Simulation summary

When calcium substituting for yttrium in tetragonal YOF (space group #129) is calculated with the study of a defect (r2SCAN, against HSE06's band edges, with one trapped carrier's self-interaction removed), the defect's formation energy in mid-gap, under the growth that favours it is -0.28 eV.
We ran the study of a defect (r2SCAN, against HSE06's band edges) on N on O's site in BaLa2O4 (space group Fd-3m) and found that its defect's formation energy in mid-gap, under the growth that favours it is 1.50 eV.
We ran the study of a defect (r2SCAN, against HSE06's band edges) on oxygen in an interstitial position in wurtzstannite Cu2HgGeS4 and found that its defect's formation energy in mid-gap, under the growth that favours it is 2.37 eV and its interstitial's formation energy in mid-gap, from its element is -0.24 eV.
When manganese substituting for bismuth in La4Bi2O9 (space group #1) is calculated with the study of a defect (r2SCAN, against HSE06's band edges), the defect's formation energy in mid-gap, under the growth that favours it is 0.48 eV.
When cadmium substituting for indium in InGa2As3 (space group #9) is calculated with the study of a defect (r2SCAN+rVV10, against HSE06's band edges), the defect's formation energy in mid-gap, under the growth that favours it is 0.22 eV and the defect's formation energy in mid-gap on its cheapest site, under the growth that favours it is 0.22 eV.
We ran the study of a defect (r2SCAN+rVV10, against HSE06's band edges) on nickel in an interstitial position in MgHg2CdSe4 (space group #121) and found that its defect's formation energy in mid-gap, under the growth that favours it is 0.99 eV and its interstitial's formation energy in mid-gap, from its element is 0.70 eV.
When F on O's site in Hf7ZrO16 (space group P-1) is calculated with the study of a defect (r2SCAN, against HSE06's band edges, with one trapped carrier's self-interaction removed), the defect's formation energy in mid-gap, under the growth that favours it is -1.41 eV.
When fluorine in an interstitial position in Zn2GaO2N (space group #36) is calculated with the study of a defect (r2SCAN, against HSE06's band edges), the defect's formation energy in mid-gap, under the growth that favours it is 3.64 eV and the interstitial's formation energy in mid-gap, from its element is -0.24 eV.
We ran the study of a defect (r2SCAN, against HSE06's band edges) on zirconium substituting for vanadium in ilmenite-type CuVO3 (space group #148) and found that its defect's formation energy in mid-gap, under the growth that favours it is 1.58 eV.
We ran the study of a defect (r2SCAN, against HSE06's band edges) on antimony substituting for sulfur in CuCdAlS3 (space group #8) and found that its defect's formation energy in mid-gap, under the growth that favours it is 1.40 eV.
We ran the study of a defect (r2SCAN+rVV10, against HSE06's band edges) on interstitial P in Sr3PdAs2 (space group Pnma) and found that its defect's formation energy in mid-gap, under the growth that favours it is 2.03 eV and its interstitial's formation energy in mid-gap, from its element is 0.16 eV.
We ran the study of a defect (r2SCAN, against HSE06's band edges) on phosphorus substituting for molybdenum in Ba7Sr5Mo4N16 (space group #4) and found that its defect's formation energy in mid-gap, under the growth that favours it is 0.38 eV.
We ran the study of a defect (r2SCAN, against HSE06's band edges, with one trapped carrier's self-interaction removed) on interstitial Mg in Bi7Ta3O18 (space group P1) and found that its defect's formation energy in mid-gap, under the growth that favours it is 0.98 eV and its interstitial's formation energy in mid-gap, from its element is -2.80 eV.
We ran the study of a defect (r2SCAN, against HSE06's band edges) on cobalt in an interstitial position in InS (space group #139) and found that its defect's formation energy in mid-gap, under the growth that favours it is 0.44 eV and its interstitial's formation energy in mid-gap, from its element is 0.44 eV.
When carbon substituting for phosphorus in CaSiP2 (space group #92) is calculated with the study of a defect (r2SCAN, against HSE06's band edges), the defect's formation energy in mid-gap, under the growth that favours it is 2.18 eV.
We ran the study of a defect (r2SCAN, against HSE06's band edges) on sodium in an interstitial position in Bi2Mg4O9 (space group #165) and found that its defect's formation energy in mid-gap, under the growth that favours it is 0.81 eV and its interstitial's formation energy in mid-gap, from its element is -2.14 eV.
When chromium substituting for indium in AgHg2InS4 (space group #8) is calculated with the study of a defect (r2SCAN+rVV10, against HSE06's band edges), the defect's formation energy in mid-gap, under the growth that favours it is 1.33 eV.
We ran the study of a defect (r2SCAN, against HSE06's band edges) on an oxygen vacancy defect in pure-silica zeolite A (SiO2) and found that its defect's formation energy in mid-gap, under the growth that favours it is 1.02 eV.
We ran the study of a defect (r2SCAN+rVV10, against HSE06's band edges) on sodium in an interstitial position in WZ InAs and found that its defect's formation energy in mid-gap, under the growth that favours it is -0.07 eV and its interstitial's formation energy in mid-gap, from its element is -0.79 eV.
We ran the study of a defect (r2SCAN, against HSE06's band edges) on lithium in an interstitial position in ZrSnO4 (space group #65) and found that its defect's formation energy in mid-gap, under the growth that favours it is -0.53 eV and its interstitial's formation energy in mid-gap, from its element is -2.51 eV.
We ran the study of a defect (r2SCAN, against HSE06's band edges) on interstitial C in Ga4GeSb2Se (space group I-42m) and found that its defect's formation energy in mid-gap, under the growth that favours it is 3.51 eV and its interstitial's formation energy in mid-gap, from its element is 3.51 eV.
We ran the study of a defect (r2SCAN, against HSE06's band edges) on hydrogen in an interstitial position in DyNbO4 (space group #88) and found that its defect's formation energy in mid-gap, under the growth that favours it is 0.92 eV.
When interstitial N in Bi3AsTe6 (space group R3m) is calculated with the study of a defect (r2SCAN+rVV10, against HSE06's band edges), the defect's formation energy in mid-gap, under the growth that favours it is 2.88 eV and the interstitial's formation energy in mid-gap, from its element is 1.85 eV.
We ran the study of a defect (r2SCAN, against HSE06's band edges) on nickel in an interstitial position in β-FeP4 (space group #15) and found that its defect's formation energy in mid-gap, under the growth that favours it is 2.14 eV and its interstitial's formation energy in mid-gap, from its element is 1.14 eV.
We ran the study of a defect (r2SCAN, against HSE06's band edges, with one trapped carrier's self-interaction removed) on interstitial Na in Bi14Mo5O36 (space group C2) and found that its defect's formation energy in mid-gap, under the growth that favours it is 0.07 eV and its interstitial's formation energy in mid-gap, from its element is -2.10 eV.
We ran the study of a defect (r2SCAN+rVV10, against HSE06's band edges) on interstitial H in PN5S3F2 (space group R3m) and found that its defect's formation energy in mid-gap, under the growth that favours it is 0.43 eV.
When interstitial H in RbAg3S2 (space group C2/m) is calculated with the study of a defect (r2SCAN, against HSE06's band edges), the defect's formation energy in mid-gap, under the growth that favours it is 1.04 eV.
When platinum substituting for gallium in ordered Ga0.25Al0.75N (space group #6) is calculated with the study of a defect (r2SCAN, against HSE06's band edges), the defect's formation energy in mid-gap, under the growth that favours it is 6.84 eV.
When carbon substituting for nitrogen in Sr2ZnAsN (space group #11) is calculated with the study of a defect (r2SCAN+rVV10, against HSE06's band edges), the defect's formation energy in mid-gap, under the growth that favours it is 3.19 eV.
When calcium substituting for gallium in hexagonal Ga2S3 is calculated with the study of a defect (r2SCAN, against HSE06's band edges), the defect's formation energy in mid-gap, under the growth that favours it is 1.49 eV.
When interstitial O in Ca6Sn2O (space group Fm-3m) is calculated with the study of a defect (r2SCAN, against HSE06's band edges), the defect's formation energy in mid-gap, under the growth that favours it is -0.32 eV and the interstitial's formation energy in mid-gap, from its element is -7.06 eV.
We ran the study of a defect (r2SCAN+rVV10, against HSE06's band edges) on interstitial Ag in HgCdSe2 (space group P-4m2) and found that its defect's formation energy in mid-gap, under the growth that favours it is 0.21 eV and its interstitial's formation energy in mid-gap, from its element is 0.21 eV.